First-principles data

We ran r2SCAN+U on monoclinic Cs2CrCl4 (cesium tetrachlorochromate(II)) (space group C2/c, monoclinic) and found that its net spin moment is 0.00 Bohr magnetons per atom.